[hybrid DFT (HSE06)] ZrSeTe, neutral Se vacancy in a sheet, 36-atom cell: theoretical largest spacing between adjacent energy levels near the Fermi level = 0.740 eV, theoretical highest occupied to lowest unoccupied eigenvalue gap = 0.000 eV
[DFT (PBEsol)] SnGe₄Te₅ (Cm), Sb substituting for Te (site 5 of 5), 1 in 15: theoretical largest spacing between adjacent energy levels near the Fermi level = 0.274 eV, theoretical highest occupied to lowest unoccupied eigenvalue gap = 0.000 eV
[hybrid DFT (HSE06)] GeSiO₄ (I4₁md), neutral Si-on-Ge antisite, 48-atom cell: theoretical largest spacing between adjacent energy levels near the Fermi level = 5.276 eV, theoretical highest occupied to lowest unoccupied eigenvalue gap = 5.276 eV
[r²SCANh] chalcopyrite ZnGeAs₂ (I4̄2d): theoretical largest spacing between adjacent energy levels near the Fermi level = 1.031 eV, theoretical highest occupied to lowest unoccupied eigenvalue gap = 1.031 eV [observed: band gap 1.15 eV (chalcopyrite, at Γ)]
[DD-r²SCANH] indium gallium aluminum nitride In₆GaAlN₈ (Pm): theoretical largest spacing between adjacent energy levels near the Fermi level = 1.262 eV, theoretical highest occupied to lowest unoccupied eigenvalue gap = 1.262 eV
[HSE06+D3(BJ)] In₄Se₃S (Pmm2), Si substituting for In (site 4 of 4), 1 in 16 (remark: doubtful): theoretical largest spacing between adjacent energy levels near the Fermi level = 0.820 eV
[hybrid DFT (HSE06)] BaPbSn2O6 (Pmm2), K substituting for Ba, 1 in 4: theoretical largest spacing between adjacent energy levels near the Fermi level = 2.491 eV, theoretical highest occupied to lowest unoccupied eigenvalue gap = 0.000 eV, largest local magnetic moment (spin contribution) = 0.057 μB
[GW (G0W0@PBE)] cesium strontium fluoride CsSrF₃ (R3̄c), K substituting for Cs, 1 in 6: theoretical largest spacing between adjacent energy levels near the Fermi level = 9.511 eV, theoretical highest occupied to lowest unoccupied eigenvalue gap = 9.511 eV